First-principles data

Compound	Space group	System	Method	Remark	Result
Sr4PBiS	No. 107	pressure: 2 GPa	v2-sregTM	-	hole effective mass (harmonic mean over directions) 0.499 m_e
C7H5P	Pc	+1% uniaxial strain along [010], other dimensions held	r2SCAN	doubtful: the cell may not be fully relaxed	hole effective mass (harmonic mean over directions) 3.089 m_e
MgCd3Zn6S10	No. 6	-	BLYP	-	hole effective mass (harmonic mean over directions) 0.530 m_e
Sr2V2O7	Cmcm	on the lattice of Sr2Ta2O7	PBEsol	doubtful	hole effective mass (harmonic mean over directions) 3.013 m_e
C6H6AlIO2	No. 2	pressure: 2 GPa	rev-vdW-DF2	doubtful	hole effective mass (harmonic mean over directions) 2.109 m_e
Zn2SnSiO6	No. 146	-	r2SCAN	-	hole effective mass (harmonic mean over directions) 2.431 m_e; polycrystalline shear modulus in the Voigt-Reuss-Hill approximation 110.6 GPa; Hill-averaged Young's modulus 286.1 GPa; elastic stiffness constant C11 424.3 GPa; elastic stiffness constant C12 178.5 GPa
SnTiO3	No. 38	constrained to the GeTiO3 lattice	PBEsol	-	hole effective mass (harmonic mean over directions) 0.404 m_e
Sr3Ta2O8	No. 166	-2% [1-100] uniaxial strain	r2SCAN	doubtful: the cells may differ in a second way, such as a distortion that only some of them made, so their differences needn't come from the stated change	hole effective mass (harmonic mean over directions) 2.268 m_e; energy difference ΔE with respect to the unstrained lattice 1.652 meV per atom; σ (uniaxial, tension positive) -1.517 GPa
thallium(I) nitrite	No. 152	(0001) plane strained biaxially by +1.2%	r2SCAN	doubtful	hole effective mass (harmonic mean over directions) 1.666 m_e
WO3	P-421m	-2.4% uniaxial strain along [001], other dimensions held	HSE06	doubtful	hole effective mass (harmonic mean over directions) 1.602 m_e
Mg4S2SeTe	No. 115	-	PBEsol+D3(BJ)	-	hole effective mass (harmonic mean over directions) 0.633 m_e
Li5CoSeO2	P4/mmm	-	r2SCAN	doubtful	hole effective mass (harmonic mean over directions) 3.100 m_e
Pb4GeSe2Te3	I4mm	-	r2SCAN	-	hole effective mass (harmonic mean over directions) 0.247 m_e
ScGaBr6	No. 225	-	PBEsol	doubtful	hole effective mass (harmonic mean over directions) 1.010 m_e
KRb5Ag2Br4	C2/m	-	r2SCAN	doubtful	hole effective mass (harmonic mean over directions) 1.596 m_e
Pb2AlNbO6	No. 225	-	LDA	-	hole effective mass (harmonic mean over directions) 0.419 m_e
C32H30O8S2	No. 2	-	rev-vdW-DF2	-	hole effective mass (harmonic mean over directions) 5.301 m_e
C20H14S2	No. 14	pressure: 1 GPa	SCC-DFTB+LJ (tight binding)	doubtful	hole effective mass (harmonic mean over directions) 7.388 m_e
Cs2ZnClI3	No. 71	constrained to the Cs2CdClI3 lattice	r2SCAN	-	hole effective mass (harmonic mean over directions) 3.856 m_e
ZnGaF5	No. 71	+1.5% [100] uniaxial strain	PBEsol+D3(BJ)	doubtful	hole effective mass (harmonic mean over directions) 3.073 m_e
LiTiRhGe	F-43m	on the lattice of LiHfRhGe	PBEsol	doubtful	hole effective mass (harmonic mean over directions) 0.980 m_e
CaZn2O3	No. 71	constrained to the SrZn2O3 lattice	MGGAC	doubtful	hole effective mass (harmonic mean over directions) 1.179 m_e
Ga2Al5P4As3	No. 160	(10-10) plane strained biaxially by +1%	PBEsol	-	hole effective mass (harmonic mean over directions) 0.227 m_e; energy difference ΔE with respect to the unstrained lattice 2.036 meV per atom; ⟨σ∥⟩ (tension positive) 1.556 GPa
Mg2Pd2TeSeO12	No. 5	-	r2SCAN	-	hole effective mass (harmonic mean over directions) 2.560 m_e
LiCdInSe3	Cm	+3% biaxial strain in the (010) plane	PBEsol	doubtful	hole effective mass (harmonic mean over directions) 0.371 m_e
SrTi3O7	No. 11	-	PBEsol	-	hole effective mass (harmonic mean over directions) 2.189 m_e
GaAl5SbAs5	Pmm2	-	PBEsol	-	hole effective mass (harmonic mean over directions) 0.220 m_e
silver hexafluoroantimonate(V)	No. 225	-	r2SCAN	doubtful	hole effective mass (harmonic mean over directions) 2.772 m_e
In2Al3AsP4	No. 160	+1.6% biaxial strain parallel to (0001), zero out-of-plane strain	r2SCAN	-	hole effective mass (harmonic mean over directions) 0.289 m_e; energy difference ΔE with respect to the unstrained lattice 6.699 meV per atom; ⟨σ∥⟩ (tension positive) 2.818 GPa
C8H10	P21/c	at 2 GPa	HSE06+D3	doubtful	hole effective mass (harmonic mean over directions) 3.639 m_e
Ba2PbTeO6	No. 12	-	TASK	-	hole effective mass (harmonic mean over directions) 0.846 m_e
WMoTe4	No. 38	-	TM	doubtful	hole effective mass (harmonic mean over directions) 1.569 m_e